First-principles data

According to r²SCAN+rVV10, K₂SiAs₂ (space group Ibam) has a theoretical Kane energy of the transition across the least direct gap of 0.37 eV.
At the r²SCAN+rVV10 level, Y₂Se₃ (space group Pnma) shows a theoretical Kane energy of the transition across the least direct gap of 0.00 eV.